Simulation summary

| Compound | Symmetry | System | experiment | Method | Remark | Result |
|---|---|---|---|---|---|---|
| tetragonal GaAlP$_2$ | P$\bar{4}$m2 | - | - | PET-OMat-S (machine-learned potential) | - | volume 20.9 Å³ per atom |
| tetragonal LiBiTi$_2$O$_6$ | P4/mmm | - | - | SevenNet-l3i5 (machine-learned potential) | - | volume 11.7 Å³ per atom |
| cubic In$_4$SbP$_3$ | P$\bar{4}$3m | +0.8% isotropic strain within the (001) plane | - | LDA | - | density 5.170 g/cm³; mean distance to the nearest neighbour 2.581 Å; shortest distance from Sb to its first shell of neighbours 2.724 Å; longest distance from Sb to its first shell of neighbours 2.724 Å; strain normal to the (001) plane -0.939 % |
| orthorhombic InGaAlP$_3$ | Imm2 | - | - | PBE0@PBE | - | theoretical smallest direct gap 2.777 eV |
| rutile tantalum(IV) oxide | - | - | density = 10 g/cm³ (tetragonal, 298 K), a = 4.709, c = 3.065 Å (tetragonal) | PBE | - | density 9.846 g/cm³; mean distance to the nearest neighbour 2.023 Å; lattice constant a 4.994 Å; lattice constant c 2.879 Å; mean distance from the Ta site to its 6 nearest neighbours 2.065 Å |
| orthorhombic OsRuB$_4$ | Pmm2 | - | - | PBE | - | theoretical band gap 0.00 eV |
| MoAg | Cmmm | -2.4% biaxial strain in the (100) plane | - | PBEsol | - | density of states within about 0.2 eV of the Fermi level 0.669 states/eV per atom; mean Fermi velocity 5.990 10⁵ m/s; mean in-plane stress, positive in tension -0.841 GPa |
| Ge2N2O | Cmc21 | +1.2% uniaxial strain along [001] | - | PET-OMat-S (machine-learned potential) | - | energy relative to the unstrained cell 1.488 meV/atom; uniaxial stress, positive in tension 2.557 GPa |
| rhombohedral ScVC$_2$ | R$\bar{3}$m | +2.4% isotropic strain within the (10$\bar{1}$0) plane | - | PBE | - | density of states within about 0.2 eV of the Fermi level 0.227 states/eV per atom; mean Fermi velocity 4.148 10⁵ m/s; energy relative to the unstrained cell 16.08 meV/atom; mean in-plane stress, positive in tension 10.24 GPa |
| CoNi2Ge6 | I4/mmm | +1% biaxial strain in the (001) plane | - | PBEsol | - | volume 15.6 Å³ per atom |
| orthorhombic TaMoB$_4$ | Pmmm | - | - | PBEsol | - | density 10.01 g/cm³; mean distance to the nearest neighbour 1.969 Å; lattice constant a 3.044 Å; lattice constant b 3.308 Å; lattice constant c 5.274 Å; mean distance from the Ta site to its 12 nearest neighbours 2.419 Å |
| monoclinic Bi$_2$ZrWO$_8$ | C2 | - | - | PBEsol | doubtful | electron effective mass 0.85 electron masses |
| rhombohedral ScIn$_2$GaO$_6$ | R3 | - | - | r2SCAN+D3(BJ) | - | lowest optical phonon at the zone centre (negative if imaginary) 141.5 cm⁻¹ |
| Mg2PI | P3m1 | - | - | PBE+D3(BJ) | - | theoretical band gap 1.23 eV |
| hexagonal BeY$_2$As$_2$Te | P$\bar{6}$m2 | lattice fixed to that of BeLa$_2$As$_2$Te | - | PBEsol | - | electron effective mass 0.65 electron masses |
| trigonal CrMoN$_2$ | P3m1 | P3m1 ordered phase, 19% dissimilar pairs | - | PBE | - | density 8.003 g/cm³; mean distance to the nearest neighbour 2.078 Å; lattice constant a 2.782 Å; lattice constant c 21.80 Å |